{"compound": "NH3 adsorbed on bare β-Mo2N(001)", "system": "coverage 0.69 per nm², intact", "method": "rev-vdW-DF2", "remark": "the surface is metastable, as it has a lower form", "shortest bond from adsorbate N to surface Mo [angstrom]": 2.27}
{"compound": "NH₂ on N(CH₃)₂-precovered Mo(110) (2.7 N(CH₃)₂/nm²)", "system": "lateral cell area: 1.12 nm²", "method": "rev-vdW-DF2", "shortest N–Mo bond length between adsorbate and surface [angstrom]": 2.18, "internal N-H bond length of the adsorbate [angstrom]": 1.02}
{"compound": "SiFN(CH₃)₂ surface species on a Mo₃Si(110) slab with silicon termination", "method": "rev-vdW-DF2", "shortest N–Mo bond length between adsorbate and surface [angstrom]": 2.37, "shortest Si(adsorbate)–Si(surface) bond length [angstrom]": 2.37, "shortest Si–Mo bond length between adsorbate and surface [angstrom]": 2.46, "longest carbon-nitrogen bond length in the adsorbate [angstrom]": 1.49, "internal N-Si bond length of the adsorbate [angstrom]": 1.83, "internal Si-F bond length of the adsorbate [angstrom]": 1.63}